{"compound": "Sr₂AgGa₃Al₄", "space_group": "P4̄m2", "system": "cadmium-for-silver substitution, sublattice concentration 1/4", "method": "PET-OMAD-S (machine-learned potential)", "energy of substitution [eV]": 0.16}
{"compound": "Cu₄Zn₄Al", "space_group": "I4/mmm", "system": "mercury-for-zinc substitution, sublattice concentration 1/12", "method": "SevenNet-l3i5 (machine-learned potential)", "energy of substitution [eV]": 0.88}
{"compound": "IrCuIn₄", "space_group": "Fmmm", "system": "nickel-for-copper substitution, sublattice concentration 1/4", "method": "r²SCAN", "remark": "doubtful: it includes the strain energy of another functional's geometry", "energy of substitution [eV]": -0.32}
{"compound": "A15 niobium-germanium", "system": "zinc-for-niobium substitution, sublattice concentration 1/24", "method": "LDA", "remark": "doubtful: it includes the strain energy of another functional's geometry", "energy of substitution [eV]": 0.36}
{"compound": "strontium orthostannate", "space_group": "Cmce", "system": "iridium-for-tin substitution, sublattice concentration 1/4", "method": "PET-OMat-S (machine-learned potential)", "energy of substitution [eV]": 3.33}
{"compound": "Au₁₂Ge", "space_group": "Im3̄", "system": "palladium-for-gold substitution, sublattice concentration 1/24", "method": "GGA-PBEsol", "energy of substitution [eV]": -0.41}
{"compound": "RuAgF₆", "space_group": "P3̄1c", "system": "cobalt-for-ruthenium substitution, sublattice concentration 1/6", "method": "r²SCAN", "energy of substitution [eV]": 1.37}
{"compound": "MgO", "space_group": "Fm-3m", "system": "Sn substituting for Mg, 1 in 16", "method": "GGA-PBEsol", "energy of substitution [eV]": 6.06}
{"compound": "Mo₃S₃I", "space_group": "R3̄", "system": "bromine-for-iodine substitution, sublattice concentration 1/4", "method": "r²SCAN", "energy of substitution [eV]": -0.51}
{"compound": "Y₂Au₃Al₄Sn", "space_group": "C222", "system": "zinc-for-aluminum substitution (site 1 of 3), sublattice concentration 1/12", "method": "BEEF-vdW", "remark": "doubtful: it includes the strain energy of another functional's geometry", "energy of substitution [eV]": 0.59}
{"compound": "MgO2", "space_group": "Pa-3", "system": "Na substituting for Mg, 1 in 16", "method": "MACE-MPA-0 (machine-learned potential)", "energy of substitution [eV]": 3.39}
{"compound": "Ca₃Mg₇In₄", "space_group": "P1̄", "system": "barium-for-calcium substitution (18-fold site), sublattice concentration 1/6", "method": "GGA-PBEsol", "energy of substitution [eV]": -0.11}
{"compound": "AgInSTe", "space_group": "I212121", "system": "Al substituting for In, 1 in 8", "method": "HSE", "remark": "doubtful: it includes the strain energy of another functional's geometry", "energy of substitution [eV]": -0.79}
{"compound": "nickel diphosphide", "space_group": "Pnnm", "system": "cobalt-for-nickel substitution, sublattice concentration 1/8", "method": "GGA-PBEsol", "energy of substitution [eV]": -0.54}
{"compound": "SrCuAs", "space_group": "P6₃/mmc", "system": "lead-for-copper substitution, sublattice concentration 1/8", "method": "PET-OMAD-S+D3(BJ) (machine-learned potential)", "energy of substitution [eV]": 1.61}
{"compound": "Ga₂Al₄P₅As", "space_group": "Cm", "system": "tin-for-aluminum substitution (site 3 of 4), sublattice concentration 1/12", "method": "r²SCAN", "remark": "doubtful", "energy of substitution [eV]": 2.40}
{"compound": "tellurium dioxide", "space_group": "P2₁2₁2₁", "system": "manganese-for-tellurium substitution, sublattice concentration 1/8", "method": "GGA-PBEsol", "energy of substitution [eV]": -0.40}
{"compound": "V₂Ir₃Zn", "space_group": "P4/mmm", "system": "copper-for-zinc substitution, sublattice concentration 1/4", "method": "rev-vdW-DF2", "remark": "doubtful: it includes the strain energy of another functional's geometry", "energy of substitution [eV]": 0.66}
{"compound": "Rb2Ag4S3", "space_group": "C2/m", "system": "As substituting for S (site 2 of 3), 1 in 12", "method": "r2SCAN+SOC", "remark": "doubtful: it includes the strain energy of another functional's geometry", "energy of substitution [eV]": 1.74}
{"compound": "LaPdGa", "space_group": "P31m", "system": "zinc-for-gallium substitution, sublattice concentration 1/9", "method": "HSE", "energy of substitution [eV]": 0.55}
{"compound": "In₄Ga₂AsSb₅", "space_group": "P3m1", "system": "mercury-for-indium substitution (site 2 of 4), sublattice concentration 1/12", "method": "GGA-PBEsol", "energy of substitution [eV]": 0.59}
{"compound": "BaSrMn2O5", "space_group": "P4/mmm", "system": "Zn substituting for Mn, 1 in 8", "method": "HSE", "remark": "not the ground state; doubtful: it includes the strain energy of another functional's geometry", "energy of substitution [eV]": 1.67}
{"compound": "Au₄Ag", "space_group": "C2/m", "system": "cadmium-for-gold substitution, sublattice concentration 1/24", "method": "HSE", "remark": "doubtful: it includes the strain energy of another functional's geometry", "energy of substitution [eV]": -0.51}
{"compound": "chalcopyrite copper gallium diselenide", "system": "arsenic-for-gallium substitution, sublattice concentration 1/8", "method": "LDA", "remark": "doubtful: it includes the strain energy of another functional's geometry", "energy of substitution [eV]": 2.22}
{"compound": "β-K2SO4-type barium orthosilicate", "system": "chromium-for-silicon substitution, sublattice concentration 1/4", "method": "r2SCAN+rVV10", "energy of substitution [eV]": 3.50}
{"compound": "Rb₂Mg₃GeP₄", "space_group": "C222", "system": "sulfur-for-phosphorus substitution, sublattice concentration 1/16", "method": "HSE", "energy of substitution [eV]": -1.05}
{"compound": "Fe3Co3PdNi9", "space_group": "Pm", "system": "Au substituting for Co (next to 1 Co, 2 Fe, 7 Ni and 2 Pd), 1 in 6", "method": "GGA-PBEsol", "energy of substitution [eV]": 0.27}
{"compound": "Ca₃Cu₂Ni₂As₄", "space_group": "P3̄m1", "system": "titanium-for-calcium substitution (next to 6 As and 6 Cu), sublattice concentration 1/9", "method": "GGA-PBEsol", "energy of substitution [eV]": 1.96}
{"compound": "Y8CN3", "space_group": "R-3m", "system": "Ta substituting for Y (next to 3 N), 1 in 32", "method": "HSE", "remark": "doubtful: it includes the strain energy of another functional's geometry", "energy of substitution [eV]": 1.77}
{"compound": "Mg₂ZrRh₄Ge", "space_group": "P4/mmm", "system": "niobium-for-zirconium substitution, sublattice concentration 1/4", "method": "r²SCAN", "energy of substitution [eV]": 1.26}
{"compound": "HgZn2Te3", "space_group": "Cc", "system": "Cu substituting for Zn (site 2 of 2), 1 in 12", "method": "GGA-PBEsol", "energy of substitution [eV]": 1.01}
{"compound": "Mo₂V₂STe₇", "space_group": "P3m1", "system": "aluminum-for-vanadium substitution (6-fold site), sublattice concentration 1/6", "method": "r2SCAN+rVV10", "remark": "doubtful: it includes the strain energy of another functional's geometry", "energy of substitution [eV]": 1.76}